Simulation summary

formula & symmetry & system & method & remark & result \\
\hline
Rb2Se2 & #189 & (10-10) surface plane, outermost layer Rb, subsurface 2 Se, Rb and Rb2Se2 & r2SCAN+rVV10 & - & energy of occupied surface states above the valence band maximum 0.58 eV; isotropic surface stress f (tensile positive) -0.1 N/m \\
Dy3AgGeS7 & P63 & S vacancy, site 6c at 0.1 0.58 0.65, in the growth that favours it most & r2SCAN with HSE06 band edges & further charges may be stable & formation energy (charge +2, Fermi level at VBM) -0.65 eV; formation energy (charge +1, Fermi level at VBM) 0.64 eV; formation energy (charge 0, Fermi level at VBM) 1.18 eV \\
lanthanum niobate (LaNbO4) & #88 & O_i defect, optimal growth conditions for forming the defect & r2SCAN with HSE06 band edges & - & formation energy (charge +2, Fermi level at VBM) 0.41 eV; formation energy (charge +1, Fermi level at VBM) 1.15 eV; formation energy (charge 0, Fermi level at VBM) 2.27 eV; formation energy (charge -1, Fermi level at VBM) 4.98 eV; formation energy (charge -2, Fermi level at VBM) 7.26 eV \\
Mo5Ge3 & #140 & neutral V_Mo defect, Wyckoff position 4b (0, 0.5, 0.25), in the Mo-rich limit & DFT (r2SCAN) & - & E_f (unrelaxed) 1.35 eV; change in total magnetic moment 0.0 μB \\
GdNi3 & #166 & (10-11) surface plane, outermost layer a half layer of Gd, subsurface Ni & DFT (r2SCAN) & - & shift of the outer Gd atoms toward the vacuum, relative to the slab midplane -0.34 Å \\
Pd2B & Pnnm & neutral B vacancy, B-rich & DFT (r2SCAN) & - & E_f (unrelaxed) 0.70 eV; change in total magnetic moment 0.0 μB \\
4H-silicon carbide & #186 & P-on-Si substitution complexed with a vanadium-on-Si substitution & hybrid DFT (HSE06) & - & association energy (Fermi level at the valence band maximum, positive = bound) -0.45 eV; association energy (Fermi level in the middle of the gap, positive = bound) 0.15 eV; association energy (Fermi level at the conduction band minimum, positive = bound) 0.54 eV; association energy (neutral defects, positive = bound) 1.72 eV \\
Heusler Co2ZnGe & - & (100) surface plane, outermost layer a half layer of ZnGe, subsurface 2 Co & DFT (r2SCAN) & - & γ_surf 2.1 J m-2 \\